First-principles data

Compound; Case; Theory; Remark; Metastable transition level ε(+1/0) measured from the VBM [eV]; Metastable transition level ε(+1/0) measured down from the CBM [eV]
m-hafnia; Li interstitial defect next to the Hf vacancy; HSE06; "the host may rearrange around v_Hf–Li_i(+1); the host may rearrange around v_Hf–Li_i(0)"; 1.52; 4.17